Within LAK on r2SCAN geometries, a Ga atom (bonded to 4 O; 3.98 Å from the defect) at an O vacancy holding one H (charge -1; as H on metal; the missing O was bonded to 2 In and 2 Zn; nearest metals In at 1.7 Å, Zn at 1.8 Å, In at 2.1 Å, Zn at 2.3 Å and Ga at 3.4 Å) in a-InGaZnO4 (low density, 5.24 g/cc) (remark: such values missed their lab check; a learned potential made the glass; it may ionize in a larger cell; metals trap two of the electrons, and in HSE06 such forms are almost never as stable as charge +1) is found to have a gallium-71 quadrupolar coupling C_Q of 5.4 MHz.